At the r2SCAN level, Zr at the coincidence boundary between Ru (0001) and WC-prototype TaN (0001) terminated by Ta (solute on the most compressed Ru site, one per 1.01 nm², 16:13 cell match, 13.9° rotation, TaN strain 2.2% and 2.2%) (remark: not checked against measurements; an idealized interface, with no sites tried inside the TaN) shows a segregation energy relative to a substitutional site in bulk Ru (negative = favorable segregation) of 0.23 eV.
At the r2SCAN level, Mn at the hcp Ru Σ13 (314̄0)[0001] symmetric tilt boundary (solute swapped for a Ru atom 0.9 Å from the plane of the boundary, one per 0.83 nm² of boundary area) (remark: this method missed its lab check) shows a segregation energy relative to a substitutional site in bulk Ru (negative = favorable segregation) of -0.38 eV.
At the r2SCAN level, Pd at the coincidence interface of Ru(0001) with N-terminated TiN(111) (one solute atom per 1.01 nm², matched at 16:13 surface cells, rotated by 13.9°, TiN strained by 0.3% and 0.3%) (remark: not checked against measurements; an idealized interface, with no sites tried inside the TiN) shows an E_seg at the most favorable segregation site, relative to a substitutional site in bulk Ru (negative if bound) of -0.36 eV.